DFT results

1. cubic ordered Sn0.875Si0.125 (P-43m, No. 215): PET-OMat-S (machine-learned potential) volume 34 A^3/atom
2. Sr3CaSe8 (P2), +2.4% uniaxial strain along [001]: SG4 lowest zone-center optical phonon frequency (negative if imaginary) 50.24 cm-1
3. Rb2NaCaF6 (Fm-3m): PET-OMAD-S (machine-learned potential) lowest zone-center optical phonon frequency (negative if imaginary) -69.25 cm-1
4. tetragonal WPt5Al4 intermetallic (P4/mmm, No. 123): DFT (PBEsol) K0 226 GPa
5. rhombohedral ordered In0.2Ga0.8P (R3m, No. 160): DFT (PBEsol) electron effective mass 0.13 m₀
6. cinnabar CdTe, (10-10) in-plane biaxial strain of +2.4%: hybrid DFT (HSE06) theoretical band-gap energy 0.9 eV; vs lab value: unstrained CdTe (phase not stated): band gap = 1.5 eV (rounded value)
7. Nb (Im-3m), +1.5% uniaxial strain along [001]: DFT (PBEsol) theoretical band-gap energy 0.0 eV; vs lab value: unstrained Nb (Im-3m): band gap = 0 eV (a metal, no gap)
8. tetragonal Ag2CdSiTe4 (I-42m, No. 121): PBE0 theoretical min. direct gap 1.665 eV
9. orthorhombic BeZnS2 (beryllium zinc sulfide) (Pmn21, No. 31): SevenNet-l3i5+D3(BJ) (machine-learned potential) ΔEf -1.0 eV/atom
10. tetragonal HfPd5Zn intermetallic (P4/mmm, No. 123): SG4 electronic density of states near the Fermi level (within about 0.2 eV) 0.564 states/eV per atom
11. orthorhombic RuPd5GeSi2 (Amm2, No. 38): DFT (PBEsol) volume 14 A^3/atom
12. CaScSb (P4/nmm): r2SCAN+SOC electronic density of states near the Fermi level (within about 0.2 eV) 0.838 states/eV per atom